First-principles data

ωB97M-V//ωB97X-D3(BJ) gives the gas-phase dissociation MgCl(NMe2)⁻ → Mg(NMe2)⁻ + Cl (remark: not checked against measurements) an E_diss at 0 K of 4.34 eV.